First-principles data

With r²SCAN+U+rVV10, we obtain for TlMnPuCl6 (space group P-31c) a net magnetic moment of 0.00 μB per atom.
With r²SCAN+rVV10, we obtain for orthorhombic K3ReS4 (space group Cmc2_1) a net magnetic moment of 0.00 μB per atom.
With r2SCAN meta-GGA, we obtain for rhombohedral Y3ScFe8 (space group R3m) a net magnetic moment of 1.22 μB per atom.
With r²SCAN+U, we obtain for tetragonal CuMg30ZnO32 (space group P4/mmm) a net magnetic moment of 0.02 μB per atom.
Calculations on monoclinic RbCeScCl6 (space group C2/c) with r²SCAN+U yield a net magnetic moment of 0.22 μB per atom.
With r²SCAN+U+rVV10, we obtain for monoclinic RbCuCoCl4 (space group P2_1/m) a net magnetic moment of 0.00 μB per atom.
Calculations on tetragonal Ce2PbH2 (space group I4/mmm) with r2SCAN meta-GGA yield a net magnetic moment of 0.00 μB per atom.
With r²SCAN+rVV10, we obtain for BaAg2OsCl8 (space group P-1) a net magnetic moment of 0.00 μB per atom.
With r2SCAN meta-GGA, we obtain for V3W3Al2 (space group R32) a net magnetic moment of 0.11 μB per atom.
With r2SCAN meta-GGA, we obtain for tetragonal La5Sn3 (space group I4/mcm) a net magnetic moment of 0.41 μB per atom.
With r²SCAN+U, we obtain for triclinic CsNiOs2O8 (space group P-1) a net magnetic moment of 0.08 μB per atom.
Calculations on cubic PuAl3 (space group Pm-3m) with r2SCAN meta-GGA yield a net magnetic moment of 0.00 μB per atom.
With r²SCAN+U, we obtain for monoclinic NaCuCoO4 (space group P2/m) a net magnetic moment of 0.14 μB per atom.
With r2SCAN meta-GGA, we obtain for tetragonal Mg2Co5ZnB2 (space group P4/mbm) a net magnetic moment of 0.11 μB per atom.
Calculations on orthorhombic Ti5VGa6 (space group Immm) with r2SCAN meta-GGA yield a net magnetic moment of 0.00 μB per atom.
Calculations on tetragonal ScHfCo2 (space group P4/mmm) with r2SCAN meta-GGA yield a net magnetic moment of 0.29 μB per atom.
With r2SCAN meta-GGA, we obtain for orthorhombic VMnGe (space group Pnma) a net magnetic moment of 0.67 μB per atom.
With r2SCAN meta-GGA, we obtain for trigonal TiVInC (space group P-3m1) a net magnetic moment of 0.00 μB per atom.
Calculations on triclinic C22H34N2Ni2O20 (space group P-1) with r²SCAN+rVV10 yield a net magnetic moment of 0.00 μB per atom.
Calculations on orthorhombic Ag2FeSnSe4 (space group Pmn2_1) with r²SCAN+rVV10 yield a net magnetic moment of 0.00 μB per atom.
Calculations on monoclinic FeSnCl4 (space group P2_1/c) with r²SCAN+U+rVV10 yield a net magnetic moment of 0.00 μB per atom.
Calculations on orthorhombic RbTiF4 (space group Cmcm) with r²SCAN+U yield a net magnetic moment of 0.00 μB per atom.
Calculations on cubic AlMoF6 (space group Fm-3m) with r²SCAN+U yield a net magnetic moment of 0.00 μB per atom.
With r2SCAN meta-GGA, we obtain for monoclinic La4IrIn (space group C2/c) a net magnetic moment of 0.10 μB per atom.
Calculations on trigonal CdMnPoO6 (space group P-31c) with r2SCAN meta-GGA yield a net magnetic moment of 0.00 μB per atom.
With r2SCAN meta-GGA, we obtain for tetragonal BaPd2O4 (space group I4_1/a) a net magnetic moment of 0.28 μB per atom.
Calculations on Co2Ni (space group I41/amd) with r2SCAN meta-GGA yield a net magnetic moment of 1.46 μB per atom.
With r2SCAN meta-GGA, we obtain for Li2YNpF8 (space group I-4) a net magnetic moment of 0.33 μB per atom.
Calculations on orthorhombic AmPN3 (space group C222_1) with r2SCAN meta-GGA yield a net magnetic moment of 1.00 μB per atom.
Calculations on rhombohedral Mn2TiSnO6 (space group R3) with r²SCAN+U yield a net magnetic moment of 0.00 μB per atom.
With r2SCAN meta-GGA, we obtain for orthorhombic Fe3Al2 (space group Fdd2) a net magnetic moment of 1.46 μB per atom.
Calculations on monoclinic CuCr3(PO4)4 (space group Pm) with r²SCAN+U yield a net magnetic moment of 0.38 μB per atom.